Calculated properties

formula & symmetry & case & method & remark & result \\
\hline
Sr2RuAuZn6 & C2/m, no. 12 & - & r2SCAN & - & heat of formation -0.24 eV atom⁻¹ \\
CH3F2NOS & P-1, no. 2 & at 2 gigapascals & r2SCAN+D3(BJ) & - & maximum first-shell bond length around oxygen 1.414 angstrom; relative change in volume ΔV/V_0 -11.81 % \\
Nb3Ir & Pm-3n, no. 223 & ε_[111] = -1%, uniaxial & r2SCAN & - & average DOS within approximately ±0.2 eV of the Fermi level 0.602 states/eV per atom; elastic strain energy 1.326 meV/atom; uniaxial stress (tension positive) -2.320 GPa \\
Co7Al & Fm-3m, no. 225 & ε_biax = -0.8% in the (001) plane & r2SCAN & - & V/N 11.1 Å³ per atom \\
mercuric bromide & Cmc2_1, no. 36 & - & rev-vdW-DF2 & - & electron band mass 0.38 m_e \\
gadolinium cuprate & I4/mmm, no. 139 & ε_[100] = -1.6%, uniaxial & r2SCAN & - & average DOS within approximately ±0.2 eV of the Fermi level 0.097 states/eV per atom; spin polarization near the Fermi level -4.32 %; maximum spin magnetic moment on a single atom 6.745 μ_B \\
neptunium trichloride & P6_3/m, no. 176 & ε_[0001] = +1.5%, uniaxial & PBEsol & - & maximum spin magnetic moment on a single atom 3.933 μ_B; elastic strain energy 0.674 meV/atom; uniaxial stress (tension positive) 0.634 GPa \\
Nb3Ag2 & P6_3/mmc, no. 194 & - & HSE06 & without LO-TO splitting & maximum zone-center phonon frequency (no LO-TO splitting) 254 cm-1 \\
Li3BiO4 & I-42m, no. 121 & - & HSE06 & - & computed E_g 3.12 eV \\
NbMo11 & Immm, no. 71 & - & MACE-MPA-0 (machine-learned potential) & - & heat of formation -0.03 eV atom⁻¹ \\
Ti6O & P-31m, no. 162 & +2% strain along [0001], no Poisson relaxation & HSE06 & - & average DOS within approximately ±0.2 eV of the Fermi level 0.481 states/eV per atom \\
Mg4ZnSe5 & R-3m & - & MN15 & - & onset energy of strong light absorption (abs. coeff. 10/μm) 5.383 eV; reflectance at 589 nm 16.16 %; refractive index n (λ = 589 nm) 2.344; k (589 nm) 0.000; refractive index n (λ = 193 nm) 3.315; k (193 nm) 0.730 \\